Calculated properties

Compound  Space group  Case  Theory  Cell volume per atom [Å³/atom]
V₂CuAuSe₄  P6̄m2, hexagonal  -  PBE  19.4
Al3GaP4  P-43m  -  PET-OMat-S (machine-learned potential)  20.9
MoPdTe₄  P3̄m1, trigonal  at 0.5 GPa  rev-vdW-DF2  25.1
In2AlP2Sb  Imm2  -  PBEsol  26.4